Calculated properties

MoFeO₃ in P3̄1c, No. 163
functional: r2SCAN+U
volume: 11 A^3/atom

Fe2TiO5 in Cmcm
functional: r2SCAN+U
calculated electronic band gap: 2.6 eV
experimental value: band gap = 2.1 eV

MoSnN₂ in Aem2, No. 39
functional: r2SCAN+rVV10
mass density: 7.03 g/cm3
cohesive energy Ec: 5.04 eV per atom
DOS at EF: 0.23 per eV per atom

TiMnGe in P-62m, (20-21) surface, no spin
functional: DFT (PBEsol)
surface energy σ: 2.4 J/m²

SnSe5 in P-1, no spin
functional: r2SCAN+rVV10
volume: 26 A^3/atom

Cu₃V₅Nb₂ in P3̄m1, No. 164
functional: r2SCAN meta-GGA
magnetic moment: 0.0 μB per atom

VMnCuSe₄ in Imma, No. 74, double counting: fixed, kelvin: 600
functional: r2SCAN+DMFT at 600 K with a fixed double counting, paramagnetic
Eg (DMFT, paramagnetic): 0.0 eV
max. long-lived local moment mz (DMFT, PM phase): 3.38 Bohr magnetons
max. local √⟨m_z²⟩ (DMFT): 3.60 Bohr magnetons

FeLa₂Te₄ in P2₁/m, No. 11
functional: r2SCAN+rVV10
mass density: 6.87 g/cm3
decomposition energy (negative if stable): 40 meV atom⁻¹
cohesive energy Ec: 4.71 eV per atom
DOS at EF: 0.22 per eV per atom

Cs₄OCNCl₃ (111) in I4mm, No. 107
functional: r2SCAN meta-GGA
surface energy σ: 0.2 J/m²

WNb₃Cr₂O₁₂ in I4₁md, No. 109
functional: r2SCAN+U
volume: 11 A^3/atom

RuSi₂O₆ in C2, No. 5
functional: r2SCAN meta-GGA
volume: 14 A^3/atom

Ni₂CoV₃Si₃ (110) in P2₁/c, No. 14
functional: r2SCAN meta-GGA
surface energy σ: 2.5 J/m²

As₂Po₂Te in R3̄m, No. 166
functional: r2SCAN+rVV10
bulk modulus: 39 GPa

Mo₅Ni₃N₈ in P6₃/mmc, No. 194
functional: r2SCAN meta-GGA
mass density: 8.24 g/cm3
decomposition energy (negative if stable): 91 meV atom⁻¹
cohesive energy Ec: 5.35 eV per atom
DOS at EF: 0.32 per eV per atom

In₂Zn₃O₄ in R3̄m, No. 166
functional: r2SCAN meta-GGA
decomposition energy (negative if stable): 13 meV atom⁻¹
cohesive energy Ec: 3.71 eV per atom
DOS at EF: 0.09 per eV per atom

TiCuBiO₄ in P2₁/c, No. 14
functional: r2SCAN+rVV10
volume: 12 A^3/atom